Calculated properties

When an orthorhombic (Pca2_1) Hf0.5Zr0.5O2(001) ferroelectric capacitor with Mo(110) electrodes at zero bias (8 cation planes thick, ordered alloy, bcc Mo strained to fit the film, abrupt single-domain model, polarization counted from cubic fluorite, polarized from bottom to top, with one added H atom in the bottom electrode, one per 79 Å², neutral cell, planes counted from the interface that the polarization points away from) is calculated with r2SCAN+rVV10 (remark: not checked against measurements), the defect-induced band shift relative to the Fermi level in cation plane 1 is 0.00 eV, the defect-induced band shift relative to the Fermi level in cation plane 2 is 0.02 eV, the defect-induced band shift relative to the Fermi level in cation plane 3 is 0.02 eV, the defect-induced band shift relative to the Fermi level in cation plane 4 is 0.02 eV, the defect-induced band shift relative to the Fermi level in cation plane 5 is 0.02 eV and the defect-induced band shift relative to the Fermi level in cation plane 6 is 0.02 eV.